1. CuAu-ordered AlGaAs2: r2SCAN meta-GGA theoretical band-gap energy 1.47 eV